FeCo2Al8 (Immm) | DFT-r2SCAN | mean Bader charge (Fe): -2.13 e | mean Bader charge (Co): -3.82 e | mean Bader charge (Al): 1.22 e
Na$_2$BaSnS$_4$ (I-42m, No. 121) | r2SCAN+rVV10 shifted to the HSE06 gap | onset of direct absorption at 1 per μm: 3.72 eV | calculated onset above band gap: 0.07 eV | onset of direct absorption at 10 per μm: 4.12 eV | direct absorption at 589 nm: 0.00 per μm | efficiency of an ideal solar cell 0.5 μm thick by direct absorption: 0.5 %